BaAgSi3 in I4mm, no. 107
functional: optB88-vdW
formation energy from the elements: -0.25 eV per atom

PdCu2Ga in P4/mmm, no. 123
functional: PBEsol
formation energy from the elements: -0.31 eV per atom

LaPtNiGa in R3m, no. 160
functional: r2SCAN+rVV10
formation energy from the elements: -0.78 eV per atom

CrNi5 in P4/mmm, no. 123
functional: r2SCAN
formation energy from the elements: 0.08 eV per atom

Hf2Zr2CN3 in Cmmm, no. 65
functional: GAM
formation energy from the elements: -0.90 eV per atom

ZrSb2O6F2 in P-3m1
functional: rVV10
formation energy from the elements: -2.00 eV per atom

ordered Al0.25In0.5Ga0.25P0.25Sb0.75 in Pm, no. 6
functional: PBEsol
formation energy from the elements: -0.07 eV per atom

Sc2AlInO6 in P21/c
functional: r2SCAN+D3(BJ)
formation energy from the elements: -3.18 eV per atom

BaSr5O6 in P-62m
functional: mBEEF
formation energy from the elements: -2.86 eV per atom

TaPt2SSe5 in P3m1, no. 156
functional: r2SCAN+D3(BJ)
formation energy from the elements: -0.59 eV per atom

Ag3LuBr6 in R3
functional: rSCAN
remark: doubtful: it includes the strain energy of another functional's geometry
formation energy from the elements: -1.19 eV per atom

TlAsSe2 in R3m, no. 160
functional: MACE-MPA-0 (machine-learned potential)
formation energy from the elements: -0.24 eV per atom